Calculated properties

Task: estimate the GGA-PBEsol result for a neutral Zn-site vacancy in Cr1 O4 Sc1 Zn1 (Imma) (28-atom cell, from the pure elements).
Answer: E_form 2.94 eV

Q: What does BEEF-vdW give for a neutral Al-on-In antisite in Al4 Ga1 In1 P6 (P3m1) (48-atom cell, from the pure elements) (remark: doubtful: it includes the strain energy of another functional's geometry)?
A: The E_form is -1.27 eV.

Q: What does PET-OMat-S (machine-learned potential) give for a neutral W-site vacancy (site 2 of 2) in ordered Ta₀.₅Nb₀.₅WCo₆ (P3m1) (48-atom cell, from the pure elements)?
A: The E_form is 3.75 eV.

Task: estimate the r²SCAN result for the neutral O interstitial in Al1 Ga4 Mn1 (I4/mcm) (24-atom cell, from the pure elements) (remark: doubtful: it includes the strain energy of another functional's geometry).
Answer: E_form -2.05 eV

Task: estimate the GGA-PBEsol result for a neutral Ga-site vacancy (site 5 of 6) in ordered In₀.₁₂₅Ga₀.₇₅Al₀.₁₂₅Sb (P1) (32-atom cell, from the pure elements) (remark: doubtful).
Answer: E_form 1.99 eV

Task: estimate the optB88-vdW result for a neutral As-on-In antisite in As7 Ga4 In3 (R3) (28-atom cell, from the pure elements) (remark: doubtful: it includes the strain energy of another functional's geometry).
Answer: E_form 1.53 eV

Task: estimate the r²SCAN result for a neutral Cl-site vacancy in C1 Cl1 La2 N3 (Cmmm) (28-atom cell, from the pure elements).
Answer: E_form 4.76 eV

Q: What does SevenNet-l3i5 (machine-learned potential) give for a neutral Mg-site vacancy in K1 Li1 Mg1 O2 (C2/m) (30-atom cell, from the pure elements)?
A: The E_form is 6.57 eV.

Q: What does r2SCAN+D3(BJ) give for a neutral Se vacancy (site 1 of 6) in Hf5S2Se6Te2 (P3m1) (45-atom cell, from the pure elements)?
A: The E_form is 4.22 eV.

Task: estimate the PET-OMAD-S (machine-learned potential) result for a neutral Pd-on-As antisite (8-fold site) in As1 Pd2 (Cc) (36-atom cell, As-rich).
Answer: E_form 1.95 eV

Task: estimate the HSE result for a neutral Nb-site vacancy (site 3 of 5) in Fe1 Nb14 Pt1 (P4/mmm) (32-atom cell, from the pure elements) (remark: doubtful: it includes the strain energy of another functional's geometry).
Answer: E_form 1.85 eV

Task: estimate the GGA-PBEsol result for a neutral O interstitial in Mg5Ta3N8 (R-3m) (32-atom cell, from the pure elements).
Answer: E_form 1.05 eV

Q: What does r2SCAN+SOC give for a neutral Y vacancy (12-fold site) in Y4RuIr (C2/c) (24-atom cell, from the pure elements) (remark: doubtful: it includes the strain energy of another functional's geometry)?
A: The E_form is 2.42 eV.

Task: estimate the GGA-PBEsol result for the neutral H interstitial in Ir6 Nb1 W1 (P6̄m2) (24-atom cell, from the pure elements).
Answer: E_form 0.64 eV

Task: estimate the r²SCAN result for a neutral Ti-site vacancy in In3 Ir1 Rh1 Ti3 (P6̄) (24-atom cell, from the pure elements).
Answer: E_form 2.57 eV

Q: What does LAK give for a neutral Ti-site vacancy (site 2 of 2) in Ga1 Si1 Ti6 (P6̄m2) (24-atom cell, from the pure elements) (remark: doubtful: it includes the strain energy of another functional's geometry)?
A: The E_form is 1.62 eV.